According to DFT-PBE, Pb₂Cd₂SeTe₃ (Pmmm) (remark: doubtful) has a density of states within about 0.2 eV of the Fermi level of 0.212 states/eV per atom. According to DFT (LDA), NaCl-type cupric oxide has a density of states within about 0.2 eV of the Fermi level of 0.679 states/eV per atom and a mean Fermi velocity of 4.942 10⁵ m/s. According to DFT-PBE, an isolated sheet of ordered Zr₀.₅Ti₀.₅Se₂ (-0.5% biaxial strain in its plane) has a density of states within about 0.2 eV of the Fermi level of 0.178 states/eV per atom. According to GFN1-xTB (tight binding), GeSi7 (R3) (+1.12% shear strain between [1-100] and [0001]) has a density of states within about 0.2 eV of the Fermi level of 0.119 states/eV per atom, an energy relative to the unstrained cell of 0.365 meV/atom and a shear stress of 0.506 GPa. According to r2SCAN+rVV10, LaYFe₂O₆ (P4/mmm) has a density of states within about 0.2 eV of the Fermi level of 0.305 states/eV per atom, a spin polarisation near the Fermi level of -47.98 % and a largest spin moment on one atom of 3.169 μB. According to DFT-r2SCAN, Co₂PtPdSi₂ (P4̄m2) (+4.5% uniaxial strain along [001], other dimensions held) has a density of states within about 0.2 eV of the Fermi level of 0.523 states/eV per atom. According to revPBE, tantalum carbide (R3m) has a density of states within about 0.2 eV of the Fermi level of 0.445 states/eV per atom. At the DFT (LDA) level, SbBN₂ (Cmm2) shows a density of states within about 0.2 eV of the Fermi level of 0.376 states/eV per atom and a mean Fermi velocity of 4.457 10⁵ m/s. At the DFT-PBE level, an isolated sheet of Mn₂VSbTe₅ (+1% biaxial strain in its plane) shows a density of states within about 0.2 eV of the Fermi level of 0.563 states/eV per atom, a spin polarisation near the Fermi level of 50.56 % and a largest spin moment on one atom of 4.098 μB. At the DFT-PBE level, AuBe (R-3m) shows a density of states within about 0.2 eV of the Fermi level of 0.323 states/eV per atom. At the DFT-r2SCAN level, Hf₂Ti₂VN₅ (C2/m) (-1% biaxial strain in the (001) plane) shows a density of states within about 0.2 eV of the Fermi level of 0.333 states/eV per atom, an energy relative to the unstrained cell of 4.050 meV/atom and a mean in-plane stress, positive in tension of -6.179 GPa. According to DFT-PBEsol, a sheet of CdSnS3 (+1.5% biaxial strain in its plane) has a density of states within about 0.2 eV of the Fermi level of 0.320 states/eV per atom. According to DFT-PBE, Ru₅Co₄Ni (P4/mmm) (on the lattice of Fe5Co4Ni) has a density of states within about 0.2 eV of the Fermi level of 1.463 states/eV per atom, a spin polarisation near the Fermi level of -47.58 % and a largest spin moment on one atom of 1.183 μB. According to LAK, W₄N₃ (I4/mmm) has a density of states within about 0.2 eV of the Fermi level of 0.657 states/eV per atom. At the DFT-r2SCAN level, InGa₂NAs₂ (P3m1) shows a density of states within about 0.2 eV of the Fermi level of 0.113 states/eV per atom. According to DFT (LDA), SbNbTe₄ (P6̄m2) (at 4 GPa) has a density of states within about 0.2 eV of the Fermi level of 0.791 states/eV per atom. According to DFT-PBEsol, Sn (Ia-3) has a density of states within about 0.2 eV of the Fermi level of 0.303 states/eV per atom and an energy relative to the diamond structure of 59.99 meV/atom. According to TPSS, ordered CdSe₀.₅Te₀.₅ (R3̄m) has a density of states within about 0.2 eV of the Fermi level of 0.290 states/eV per atom and a mean Fermi velocity of 4.293 10⁵ m/s. According to DFT-PBE, trigonal BaSi2 (P-3m1) (-3% biaxial strain in the (0001) plane) has a density of states within about 0.2 eV of the Fermi level of 0.293 states/eV per atom, a mean Fermi velocity of 5.574 10⁵ m/s, an energy relative to the unstrained cell of 19.61 meV/atom and a mean in-plane stress, positive in tension of -4.260 GPa. At the SCAN level, MoReS4 (P-6m2) shows a density of states within about 0.2 eV of the Fermi level of 0.574 states/eV per atom. According to vdW-DF, ordered Sn₀.₇Si₀.₃ (Imm2) (+2% biaxial strain in the (001) plane) has a density of states within about 0.2 eV of the Fermi level of 0.560 states/eV per atom, an energy relative to the unstrained cell of 3.984 meV/atom and a mean in-plane stress, positive in tension of 1.145 GPa. According to DFT-PBE, rhombohedral Sb (R-3m) (-0.75% uniaxial strain along [1-100]) (remark: doubtful) has a density of states within about 0.2 eV of the Fermi level of 0.069 states/eV per atom. At the DFT-PBE level, LiCaZn₂ (F4̄3m) shows a density of states within about 0.2 eV of the Fermi level of 0.595 states/eV per atom and a mean Fermi velocity of 4.409 10⁵ m/s. At the DFT-PBE level, Co3Pt2Ni2 (I4/mmm) shows a density of states within about 0.2 eV of the Fermi level of 1.293 states/eV per atom, a spin polarisation near the Fermi level of -69.99 % and a largest spin moment on one atom of 1.794 μB. According to LAK, Hf₂CoPt₃Si₄ (C222) has a density of states within about 0.2 eV of the Fermi level of 0.418 states/eV per atom, a spin polarisation near the Fermi level of 9.71 % and a largest spin moment on one atom of 1.288 μB. According to DFT-PBE, TiBiRu₂O₆ (R3) has a density of states within about 0.2 eV of the Fermi level of 0.521 states/eV per atom, a spin polarisation near the Fermi level of -72.01 % and a largest spin moment on one atom of 0.390 μB. According to DFT (LDA), an isolated sheet of FeCoO₄ has a density of states within about 0.2 eV of the Fermi level of 0.683 states/eV per atom, a spin polarisation near the Fermi level of -74.78 % and a largest spin moment on one atom of 1.918 μB. According to DFT-PBE, nickel disilicide (Fm3̄m) (+1.5% shear strain between [001] and [110]) has a density of states within about 0.2 eV of the Fermi level of 0.305 states/eV per atom, a mean Fermi velocity of 6.778 10⁵ m/s, an energy relative to the unstrained cell of 0.687 meV/atom and a shear stress of 1.123 GPa. According to PBE+D3(BJ), selenium (Pbam) has a density of states within about 0.2 eV of the Fermi level of 0.481 states/eV per atom and an energy relative to the P3121 structure of 104.1 meV/atom. At the SCAN level, Hf2TiTaN4 (P2/m) (on the lattice of Hf2TiVN4) shows a density of states within about 0.2 eV of the Fermi level of 0.359 states/eV per atom. According to DFT-PBEsol, Mo₆PtAl (Pm3̄) has a density of states within about 0.2 eV of the Fermi level of 0.517 states/eV per atom, a shear modulus (Hill average) of 129.9 GPa, a Young's modulus (Hill average) of 335.6 GPa, an elastic constant C11 of 515.1 GPa, an elastic constant C12 of 144.6 GPa and an elastic constant C44 of 102.1 GPa. According to DFT (LDA), CsBiO3 (Pm-3m) (on the lattice of RbBiO3) (remark: doubtful) has a density of states within about 0.2 eV of the Fermi level of 0.523 states/eV per atom.